Calculations on Sr₂ErBiO₆ (space group P2₁/c, #14) with HSE06 hybrid DFT (remark: 4f moments left out) yield a magnetization M of 0.00 μB per atom.

Calculations on SrMg9Cu3 (space group C2/m) with r2SCAN meta-GGA yield a magnetization M of 0.00 μB per atom.

With r2SCAN meta-GGA, we obtain for Sc₂OsAl (space group P4/mmm, #123) a magnetization M of 0.00 μB per atom.

With HSE06+D3, we obtain for chalcopyrite AgInS2 (space group I-42d) a magnetization M of 0.00 μB per atom.

With r2SCAN+U, we obtain for MgFeSiO₄ olivine a magnetization M of 0.00 μB per atom.

Calculations on Zr6CO2 (space group P-31m) with r2SCAN meta-GGA yield a magnetization M of 0.00 μB per atom.

Calculations on PtC₈S₄F₁₂ (space group P2₁/c, #14) with r2SCAN+D4 yield a magnetization M of 0.00 μB per atom.

Calculations on SrPb₃S₄ (space group Cmmm, #65) with HSE06+D3 yield a magnetization M of 0.00 μB per atom.

Calculations on Ge(SeO₃)₂ (space group P2₁/c, #14) with r2SCAN+D4 yield a magnetization M of 0.00 μB per atom.

Calculations on Sc₂PtSi (space group Amm2, #38) with DFT-LDA yield a magnetization M of 0.00 μB per atom.

Calculations on Cu₂CdGeTe₂S₂ (space group C2, #5) with r2SCAN+rVV10 yield a magnetization M of 0.00 μB per atom.

Calculations on pyrite-type ZnSe₂ with DFT-LDA yield a magnetization M of 0.00 μB per atom.

With r2SCAN meta-GGA, we obtain for MgP2 (space group Pna21) a magnetization M of 0.00 μB per atom.

Calculations on ordered CdGe₀.₅Si₀.₅P₂ (space group I-4, #82) with r2SCAN+rVV10 yield a magnetization M of 0.00 μB per atom.

Calculations on Tm₂O₂(CN₂) (space group P-3m1, #164) with r2SCAN meta-GGA (remark: 4f moments left out) yield a magnetization M of 0.00 μB per atom.

With revTPSS, we obtain for HfTaC (space group Pnma, #62) a magnetization M of 0.00 μB per atom.

Calculations on CaNb2O6 (space group Pnma) with r2SCAN meta-GGA yield a magnetization M of 0.00 μB per atom.

With r2SCAN+rVV10, we obtain for Ca₃ZnO (space group Pm-3m, #221) a magnetization M of 0.00 μB per atom.

Calculations on CaW₁₅Rh₄₈ (space group Fmm2, #42) with DFT (PBEsol) yield a magnetization M of 0.00 μB per atom.

With r2SCAN meta-GGA, we obtain for Zr₂Ge (space group P-62m, #189) a magnetization M of 0.00 μB per atom.

With r2SCANh, we obtain for RhAsSe (space group P2₁3, #198) a magnetization M of 0.00 μB per atom.

With r2SCAN meta-GGA, we obtain for Hf₃SbN (space group Cmcm, #63) a magnetization M of 0.00 μB per atom.

Calculations on Pb₁₅Zr₁₆SnO₄₈ (space group Imm2, #44) with HSE06 hybrid DFT yield a magnetization M of 0.00 μB per atom.

Calculations on PdIn₂ (space group Fm-3m, #225) with r2SCAN+rVV10 yield a magnetization M of 0.00 μB per atom.

With r2SCAN meta-GGA, we obtain for ordered Sr₀.₅Ca₀.₅N (space group C2/m, #12) a magnetization M of 0.00 μB per atom.

With r2SCAN+rVV10, we obtain for Ca4Bi2O9 (space group P-3c1) a magnetization M of 0.00 μB per atom.

Calculations on CuMg₂Nb₂O₈ (space group C2/c, #15) with r2SCAN meta-GGA yield a magnetization M of 0.00 μB per atom.

Calculations on Ca₂V₃O₈ (space group C2/m, #12) with r2SCAN meta-GGA (remark: the magnetic order is undecided) yield a magnetization M of 0.23 μB per atom.

Calculations on Sb₄S₃ (space group R-3m, #166) with rev-vdW-DF2 yield a magnetization M of 0.00 μB per atom.

Calculations on Hf₃PtN (space group Cmcm, #63) with r2SCAN meta-GGA yield a magnetization M of 0.00 μB per atom.

With r2SCAN meta-GGA, we obtain for Ta2Co21B6 (space group Fm-3m) a magnetization M of 0.86 μB per atom.

Calculations on MgTi₂O₄ (space group R3m, #160) with r2SCAN meta-GGA yield a magnetization M of 0.00 μB per atom.